Calculated properties

crystal, symmetry, case, functional, remark, highest zone-center phonon [cm-1]
rhombohedral strontium disilicide (SrSi2), #166, fixed CaSi2 cell, MACE-MPA-0 (machine-learned potential), without LO-TO splitting, 368
Cu2ZnSnO4, P-3m1, -, MACE-MPA-0 (machine-learned potential), without LO-TO splitting, 658